First-principles data

Compound & Space group & System & Method & Remark & Calculated band gap [eV] \\
\hline
Zn4HfGeO8 & C2/m & - & DFT-HSE06 & - & 3.23 \\
Pb₂UP₂O₁₀ & C2/m & - & HISS & doubtful: it relaxed to a cell whose proportions differ from the given one's by over 8% & 5.69 \\
BaSr₃Zr₄O₁₂ & P4̄2m & (001) biaxial strain, ε = -0.5% & DFT-PBEsol & - & 3.62 \\
YZn₃Al₂ & Cmmm & - & DFT-r2SCAN & - & 0.00 \\